Simulation summary

With CCSD(T)//ωB97X-D3(BJ), we obtain for the gas-phase dissociative electron attachment e⁻ + Mn(OH)(CO)3 → Mn(OH)(CO)2⁻ + CO (remark: not checked against measurements; some of this molecule's thresholds have a large triples correction; a ground state's spin is unsure) a thermodynamic energy threshold E_thr at 0 K of 0.32 eV.

Calculations on an O atom (neighbours Zn at 1.86 Å (which has 3 O), In at 2.12 Å (4 O), In at 2.15 Å (6 O); 2.6 Å from the defect) at an O vacancy with one H 2.6 Å away (charge -1; as H on metal; the missing O was bonded to 3 In; the metals nearest to the vacant site are In at 1.9 Å, In at 2.2 Å, In at 2.3 Å, In at 2.9 Å and Zn at 3.2 Å) in amorphous In-Ga-Zn oxide (In:Ga:Zn = 10:1:1) with r2SCAN ΔSCF (remark: not checked against measurements; a learned potential made the glass; it may ionize in a larger cell; metals trap two of the electrons, and in HSE06 such forms are almost never as stable as charge +1; without the cell's charged background, about 0.2 eV higher per unit of positive charge) yield an O 1s core-level shift (CLS) from the mean O binding energy in the pristine film of -0.63 eV.

With r²SCAN, we obtain for Pt impurity at the (10-11) symmetric tilt boundary with [1-210] tilt axis in hexagonal close-packed Ru (Ru substitutional site, 1.9 Å off the boundary plane, 1 solute/0.66 nm²) (remark: this method missed its lab check) a segregation energy ΔE_seg from a bulk Ru substitutional site (negative if bound) of -0.07 eV.

Calculations on the aqueous half-reaction [TiCl4(H2O)2] + e⁻ ⇌ [TiCl4(H2O)2]⁻ with r2SCAN-D4/SMD//B3LYP-D4 with 12 explicit outer waters (remark: the method's mean absolute error on like measurements is 0.30 V) yield a standard reduction potential E° versus the standard hydrogen electrode of -0.10 V.